Compound & Space group & System & Theory & Mean atomic volume [Å³/atom] \\
\hline
hexagonal Mn$_2$CuBa$_3$O$_9$ & P6$_3$/mmc & - & r2SCAN & 12.6 \\
trigonal Mg$_2$PbSe$_3$ & P$\bar{3}$m1 & - & r2SCAN+rVV10 & 23.1 \\
monoclinic MnCoLi$_3$O$_5$ & C2/m & - & r2SCAN & 8.1 \\
LaYCoAlO6 & P-1 & no spin & r2SCAN+U & 10.6 \\
U3ON2 & C2/m & - & r2SCAN & 14.7 \\
MgFeF5 & C2/c & - & r2SCAN+U & 12.3 \\
monoclinic Mg(SO$_3$F)$_2$·2H$_2$O & P2$_1$/c & - & r2SCAN+rVV10 & 11.2 \\
CsKAu2 & C2/c & - & r2SCAN & 36.3 \\